Compound, Space group, Theory, Remark, Result
Sr2Cu3O5, Cmmm, r2SCAN+rVV10, -, D_calc 5.71 g cm⁻³; energy above the convex hull of competing phases 6 meV/atom; atomisation energy per atom 4.80 eV atom⁻¹
"cubic aluminum(110)/tetragonal zinc tin antimonide (110), coincidence cell 3", -, r2SCAN+rVV10 with HSE06 band edges, this method failed a lab check: a barrier's change between two metals on one substrate, Schottky barrier height for electrons 0.311 eV; Schottky barrier height for holes 0.0507 eV